Simulation summary

wurtzite OZn, nearest-neighbor N_O–S_O pair, charge +2, spin 1/2, about C1 symmetry, nucleus: Zn with 2 O at 1.85 to 1.86 Å, 1 N at 2.07 Å and 1 S at 2.38 Å, 2.07 Å from the atom with the most spin | DD-PBE0 on HSE06 geometries (remark: the isotropic part lacks core polarization) | isotropic part of the zinc-67 hyperfine coupling -7.86 MHz | ⁶⁷Zn anisotropic hyperfine constant b (A∥ = a + 2b) 5.63 MHz